Calculated properties

DFT-r2SCAN run on SrGaAlSe4(1 0 1) slab in No. 125, 9.6-Å-thick slab finished: γ_surf = 0.60 J/m2
MACE-MPA-0 (machine-learned potential) run on HfFeGe in P4/nmm, (001) surface, 12.4 Å film finished: γ_surf = 1.17 J/m2
HISS run on Ra2SrPo3(10-10) slab in No. 164, 13.1-Å-thick slab (remark: doubtful: it includes the strain energy of another functional's geometry) finished: γ_surf = 0.67 J/m2
SevenNet-l3i5 (machine-learned potential) run on SrRuOsO6(11-20) slab in No. 149, 10.5-Å-thick slab finished: γ_surf = 0.64 J/m2
DFT-HSE06 run on Ni3Sn2Sb2(0 1 0) slab in No. 8, 10.1-Å-thick slab (remark: doubtful: it includes the strain energy of another functional's geometry) finished: γ_surf = 0.96 J/m2
PET-OMat-S (machine-learned potential) run on CaCo2B2N(1 0 0) slab in No. 139, 3.4-Å-thick slab finished: γ_surf = 1.85 J/m2
MACE-MPA-0 (machine-learned potential) run on Ni3CuSn3 in Cm, (010) surface, 10.1 Å film finished: γ_surf = 0.93 J/m2
DFT-r2SCAN run on Sb4Te3 in R-3m, (11-20) surface, 8.6 Å film finished: γ_surf = 0.36 J/m2
DFT-HSE06 run on Cr8N in P42/mnm, (100) surface, 16.5 Å film (remark: doubtful: it includes the strain energy of another functional's geometry) finished: γ_surf = 3.43 J/m2
HSEsol run on WMoCrC3(11-20) slab in No. 156, 5.7-Å-thick slab (remark: doubtful: it includes the strain energy of another functional's geometry) finished: γ_surf = 3.94 J/m2
DFT-HSE06 run on XA-type Fe2CoSi(1 1 0) slab, 7.8-Å-thick slab (remark: doubtful: it includes the strain energy of another functional's geometry) finished: γ_surf = 1.54 J/m2
DFT-HSE06 run on Fe3Co2Pt(10-10) slab in No. 164, 3.5-Å-thick slab (remark: doubtful: it includes the strain energy of another functional's geometry) finished: γ_surf = 2.16 J/m2
DFT-r2SCAN run on LaAl3O6(0 0 1) slab in No. 15, 10.9-Å-thick slab finished: γ_surf = 1.71 J/m2
DFT-PBEsol run on MgRuNiAl(1 1 0) slab in No. 216, 8.4-Å-thick slab finished: γ_surf = 2.00 J/m2
WC run on VMn5Ga4(1 1 0) slab in No. 123, 8.0-Å-thick slab (remark: doubtful: it includes the strain energy of another functional's geometry) finished: γ_surf = 1.78 J/m2
DFT-PBEsol run on Nb2Mo3 in R-3m, (0001) surface, 9.2 Å film finished: γ_surf = 3.53 J/m2
DFT (LDA) run on Ti2Ni(1 0 1) slab in No. 139, 14.2-Å-thick slab (remark: doubtful: it includes the strain energy of another functional's geometry) finished: γ_surf = 2.56 J/m2
r²SCAN+SOC run on NbCuAl(1 1 0) slab in No. 107, 8.1-Å-thick slab finished: γ_surf = 1.96 J/m2
DFT-PBEsol run on Ni2AgIn(10-10) slab in No. 164, 5.8-Å-thick slab finished: γ_surf = 1.45 J/m2
DFT-HSE06 run on NaLiSeO4(1 0 0) slab in No. 82, 5.3-Å-thick slab finished: γ_surf = 0.21 J/m2
DFT-HSE06 run on Sc2MnRh3 in P-3m1, (10-10) surface, 11.5 Å film (remark: doubtful: it includes the strain energy of another functional's geometry) finished: γ_surf = 2.08 J/m2
DFT-HSE06 run on Au2GeBi2 in P-1, (100) surface, 7.9 Å film (remark: doubtful: it includes the strain energy of another functional's geometry) finished: γ_surf = 0.30 J/m2
DFT-HSE06 run on La2ZnPtO6(0 1 0) slab in No. 14, 8.6-Å-thick slab (remark: doubtful: it includes the strain energy of another functional's geometry) finished: γ_surf = 1.40 J/m2
r²SCAN+SOC run on MgHfZrPd in P4mm, (110) surface, 9.2 Å film (remark: doubtful: it includes the strain energy of another functional's geometry) finished: γ_surf = 1.64 J/m2
DFT-r2SCAN run on Hf2Ru6C(1 1 1) slab in No. 225, 9.1-Å-thick slab finished: γ_surf = 2.71 J/m2
DFT-PBEsol run on Nb4Au in C2/m, (100) surface, 6.7 Å film finished: γ_surf = 3.37 J/m2
DFT-PBEsol run on CeRuAsO(1 0 1) slab in No. 129, 10.8-Å-thick slab finished: γ_surf = 1.49 J/m2
PET-MAD-S 1.6 (machine-learned potential) run on Pt4ZnAl3(1 0 0) slab in No. 139, 4.0-Å-thick slab finished: γ_surf = 1.65 J/m2
DFT-r2SCAN run on Sr4Au2N(1 0 0) slab in No. 139, 10.1-Å-thick slab finished: γ_surf = 0.48 J/m2
PBEsol+D3(BJ) run on BeZnTe2(11-20) slab in No. 156, 8.2-Å-thick slab (remark: doubtful: it includes the strain energy of another functional's geometry) finished: γ_surf = 0.58 J/m2
DFT-HSE06 run on Y6Al2C(1 1 1) slab in No. 225, 11.1-Å-thick slab (remark: doubtful: it includes the strain energy of another functional's geometry) finished: γ_surf = 1.04 J/m2
DFT-HSE06 run on RbCl2(1 0 0) slab in No. 139, 11.2-Å-thick slab finished: γ_surf = 0.24 J/m2